Formula  Space group  Case  Method  Result
Nb2Pt3  C2/m, no. 12  substitutional Au on the Pt site (Au_Pt) (next to 8 Nb and 4 Pt), substituted fraction x = 1/21  r2SCAN  D(E) averaged from about 0.4 eV below to about 0.4 eV above EF 0.593 states/eV per atom
iron monoboride  Cmcm, no. 63  substitutional Zn on the Fe site (Zn_Fe), substituted fraction x = 1/12  r2SCAN  D(E) averaged from about 0.4 eV below to about 0.4 eV above EF 0.463 states/eV per atom; spin polarisation of the electronic states near the Fermi level -44.12 %; total magnetization of the cell 20.15 μB; largest local magnetic moment (spin contribution) 2.128 μB
Y2CuSe  R-3m, no. 166  neutral antisite Cu on the Y sublattice (Cu_Y), periodic cell with 28 atoms  r2SCAN+SOC  D(E) averaged from about 0.4 eV below to about 0.4 eV above EF 0.668 states/eV per atom
CaLa2Ir  R3m  Zr substituting for La (site 1 of 2), 1 in 14  PBEsol  D(E) averaged from about 0.4 eV below to about 0.4 eV above EF 1.046 states/eV per atom
NiAs-type AlP  P63/mmc  Rh substituting for Al, 1 in 24  r2SCAN  D(E) averaged from about 0.4 eV below to about 0.4 eV above EF 0.126 states/eV per atom
TiNiGe  P-62m, no. 189  -  TASK  D(E) averaged from about 0.4 eV below to about 0.4 eV above EF 0.585 states/eV per atom
Sc10Ge3Te3  P-62m, no. 189  -  vdW-DF3-opt2  D(E) averaged from about 0.4 eV below to about 0.4 eV above EF 0.827 states/eV per atom
Hf2Sn  Cmcm, no. 63  -  PBEsol  D(E) averaged from about 0.4 eV below to about 0.4 eV above EF 0.632 states/eV per atom